Compound & Space group & Theory & Remark & Result \\
\hline
ordered Rb$_{0.25}$Na$_{0.75}$F & Pm$\bar{3}$m, cubic & AM05 & doubtful & hole mass (harmonic mean over directions) 1.562 m_e \\
ordered Sn$_{0.5}$Ge$_{0.5}$O$_2$ & Pmn2$_1$, orthorhombic & DFT (PBE) & - & theoretical smallest direct gap 0.737 eV \\